Calculated properties

r2SCAN ΔSCF on r2SCAN+rVV10 geometries run on α-cristobalite SiO2(101) with a surface OCH3 density of 4.9 nm⁻², C atom (in C2H6Ga; bonded to 3 H and Ga; one of 2 alike) of reacted GaMe3 (split into C2H6Ga (on O) and C2H6 (with CH3 from the slab, with no bond to the surface)), at a coverage of 0.61/nm² (remark: not checked against measurements; other products may be lower) finished: core-level C 1s binding-energy shift (relative to C bonded to 3 H and Ga in gaseous GaMe3) = -1.32 eV, initial-state part of the C 1s shift (relative to C bonded to 3 H and Ga in gaseous GaMe3) = -0.48 eV, final-state (screening) part of the C 1s shift (relative to C bonded to 3 H and Ga in gaseous GaMe3) = -0.84 eV
HSE06 ΔSCF on r2SCAN+rVV10 geometries run on monoclinic HfO2(-111) hydroxylated to 2.3 bridged and 2.3 terminal OH groups/nm², C atom (bonded to 3 H and C; one of 6 alike) of intact adsorbed Mo(NtBu)2(NMe2)2, at a coverage of 0.57/nm² (remark: not checked against measurements) finished: core-level C 1s binding-energy shift (relative to C bonded to 3 H and C in gaseous Mo(NtBu)2(NMe2)2) = -0.09 eV